Computed values

crystal; case; theory; remark; E_sub (vs. bulk Au and bulk Ru) [eV]
Au substituted at the Ru position in non-crystalline Ru50Ta50; avg. over sites; RPBE on r2SCAN geometries; "not checked against measurements; a learned potential made the glass; only 2 sites gave a value"; 0.56